According to r²SCAN, Zr-doped Σ9 (221)[1-10] symmetric tilt grain boundary in bcc Mo (substitutional at a Mo site 2.3 Å from the GB plane, one solute per 0.89 nm²) (remark: this method missed its lab check) has an E<sub>seg</sub> vs. substitutional solute in bulk Mo (E<sub>seg</sub> < 0: segregation favored) of -0.28 eV. At the harmonic transition-state theory on rev-vdW-DF2 level, loss of one I atom from adsorbed Al(C<sub>2</sub>H<sub>5</sub>)I to the surface, forming Al(C<sub>2</sub>H<sub>5</sub>)* and I*, on Al-terminated Al<sub>3</sub>Ta(110) (remark: this method missed its lab check on barriers; the saddle has no imaginary mode on a rigid slab) shows a log10 of the rate constant of the forward reaction in s⁻¹ at 200 °C of 9.3, a log10 of the rate constant of the forward reaction in s⁻¹ at 300 °C of 9.9, a log10 of the rate constant of the forward reaction in s⁻¹ at 400 °C of 10.3 and a base-10 logarithm of the per-site reverse rate constant in s⁻¹ at 300 °C and unit coverages of 12.5. At the HSE level, fluorine interstitial in an ruthenium(0001)/amorphous HfO<sub>2</sub>/ruthenium(0001) stack (2.1 angstrom from the electrode's outer atomic plane at interface no. 1, 10.5×10¹³ per square centimetre) (remark: one site in one model; includes a wider rearrangement of the stack; run without spin; not checked against measurements) shows a defect formation energy for electrons exchanged with the electrode Fermi level, with respect to F<sub>2</sub> molecules of -4.52 eV. According to detailed balance with unit sticking on optB88-vdW//rev-vdW-DF2, O<sub>2</sub> on Si-terminated NbSi<sub>2</sub>(10-12) (remark: the same calculation in rev-vdW-DF2 missed its lab check on binding energies; some starts fell apart, so it may be short-lived) has a lg(k<sub>des</sub>/s⁻¹) at T = 200 °C of -12.1, a lg(k<sub>des</sub>/s⁻¹) at T = 300 °C of -7.2 and a lg(k<sub>des</sub>/s⁻¹) at T = 400 °C of -3.8.